We ran r2SCAN+rVV10 on MoF6 adsorbed on a full inhibitor layer of acetylacetone (enol) (bound by Hacac → C5H7O2* + ½ H2; 3.4 per nm²) on clean TiN(100) (lateral cell area: 1.78 nm²) (remark: its electronic state is in doubt; the adsorbed precursor is ionized, so this holds only at about one per cell) and found that its shortest distance from the molecule's F to an inhibitor's H is 2.18 Å, its height of the precursor's Mo above the undisturbed layer's top heavy atom is 2.5 Å and its net Bader charge of the adsorbed molecule is -0.98 e.